- Ti$_2$CBi (P6$_3$/mmc): r²SCAN plasma frequency 4.99 eV, rms Fermi velocity 4.37 ×10⁵ m/s, resistivity times mean free path 10.6 ×10⁻¹⁶ Ω m², lowest plasma frequency 2.66 eV, highest plasma frequency 5.81 eV, resistivity times mean free path along best axis 7.77 ×10⁻¹⁶ Ω m²
- Ca2YRuO6 (P21/c): r2SCAN shifted to the HSE06 gap theoretical onset above band gap 0.45 eV, onset of direct absorption at 10 per μm 3.12 eV, direct absorption at 589 nm 0.00 per μm, efficiency of an ideal solar cell 0.5 μm thick by direct absorption 5.4 %
- Ti5ZnBi3 (P63/mcm): r²SCAN nearest neighbours (Ti–Zn) 2.63 Å, nearest neighbours (Ti–Ti) 2.81 Å, nearest neighbours (Ti–Bi) 2.85 Å
- GaZr$_4$C$_2$S (P$\bar{6}$m2): r²SCAN electrons per atom (filled shells, C 2p) 3.3, band centre from the Fermi level (filled shells, C 2p) -3.26 eV, electrons per atom (filled shells, S 3p) 4.6, band centre from the Fermi level (filled shells, S 3p) -5.04 eV
- Mg$_5$LaP$_4$ (P$\bar{3}$m1): r²SCAN volume 21 Å³ per atom
- Ir$_3$CoCr$_4$ (I4/mmm): r²SCAN quadrupole coupling size (Co) 38.1 MHz, highest NQR line (Co) 8.08 MHz
- BiCrGeO6 (P42nm): r2SCAN+U shifted to the HSE06 gap refractive index at long wavelengths 2.26, electronic permittivity 5.09, refractive index at 589 nm 2.39, birefringence at long wavelengths 0.147, birefringence at 589 nm 0.137, onset of direct absorption at 1 per μm 2.73 eV
- Y4AuTe2Se (P2/m): r2SCAN+rVV10 bulk modulus 68 GPa
- PtCo$_3$La$_8$ (P1): r²SCAN largest spin moment within a sphere 0.25 μB
- ZrSc$_2$Cs$_2$S$_6$ (C2/m): r2SCAN+rVV10 distance to the next valence band 0.00 eV
- ZrSc$_2$Se$_4$ (C2/m): r²SCAN elastic constant (C11) 153 GPa, elastic constant (C12) 48.7 GPa, elastic constant (C13) 28.8 GPa, elastic constant (C22) 118 GPa, elastic constant (C23) 35.9 GPa, elastic constant (C33) 116 GPa
- PtGe$_2$Te$_2$S$_2$ (C2/m): r2SCAN+rVV10 nearest neighbours (Ge–S) 2.33 Å, nearest neighbours (Pt–Ge) 2.50 Å, nearest neighbours (Pt–Te) 2.65 Å
- Fe3W4N8 (C2/m): r²SCAN mean Bader charge (Fe) 1.37 e, mean Bader charge (W) 1.90 e, mean Bader charge (N) -1.46 e
- Sr$_4$AsSe$_2$I (P2/m): r2SCAN+rVV10 nearest neighbours (Sr–Se) 3.05 Å, nearest neighbours (Sr–As) 3.10 Å, nearest neighbours (Sr–I) 3.29 Å
- PuGa$_2$MnO$_8$ (Cmmm): r²SCAN formation energy -2.2 eV per atom
- Bi$_2$Pt$_2$Ca (P2$_1$/m): HSE theoretical band gap 0.0 eV
- YbTaH7 (P21/m): HSE theoretical least direct gap 1.16 eV, theoretical band gap with spin-orbit coupling 0.62 eV, theoretical least direct gap with spin-orbit coupling 0.62 eV
- CuMg (Pm$\bar{3}$m): r²SCAN elastic constant (C11) 103 GPa, elastic constant (C12) 64.2 GPa, elastic constant (C44) 69.6 GPa
- Fe$_2$NiSe$_4$ (Cm): r²SCAN electrons per atom (filled shells, Ni 3d) 8.6, band centre from the Fermi level (filled shells, Ni 3d) -2.72 eV, electrons per atom (filled shells, Fe 3d) 6.3, band centre from the Fermi level (filled shells, Fe 3d) -4.09 eV, electrons per atom (filled shells, Se 4p) 4.7, band centre from the Fermi level (filled shells, Se 4p) -3.63 eV
- Ag2Zn (C2/m): r²SCAN states at the Fermi level per eV per atom of its element (Ag 4d) 0.039, states at the Fermi level per eV per atom of its element (Zn 3d) 0.005
- AuCu$_7$Pt$_4$ (P$\bar{3}$m1): r²SCAN absorption of a small sphere in water (400 to 700 nm) 20 μm²/μm³, absorption of a small sphere in water (700 to 1350 nm) 3.2 μm²/μm³
- C$_6$H$_8$Li$_2$O$_4$ (P$\bar{1}$): r2SCAN+rVV10 elastic constant (C45) -0.3 GPa, elastic constant (C46) 1.2 GPa, elastic constant (C56) -0.1 GPa
- In$_4$Mn$_4$Se$_5$S$_5$ (Cm): r2SCAN+rVV10 mean Bader basin volume (Mn) 12.1 Å³, mean Bader basin volume (In) 19.8 Å³, mean Bader basin volume (Se) 32.8 Å³, mean Bader basin volume (S) 26.7 Å³
- C$_{10}$H$_{10}$CoN$_{12}$O$_2$ (P2$_1$/c): r2SCAN+rVV10 electron density of states mass 20 m_e, effective density of conduction states at 300 K 2.2e+21 per cm³, distance to the next conduction band of its spin 0.00 eV, distance to the conduction bottom of the other spin 0.18 eV, hole density of states mass 18 m_e, effective density of valence states at 300 K 1.9e+21 per cm³